Simulation summary

According to r2SCAN meta-GGA, Al1 C1 Nb1 Zr1 (P63mc, No. 186) has an ab-plane electron-phonon resistivity at 300 K of 20.87 μΩ-cm, a ρc (phonon-limited, 300 K) of 23.97 μΩ-cm, an electron-phonon coupling constant λ of 0.274 and an electron mean free path at 300 K of 9.847 nm.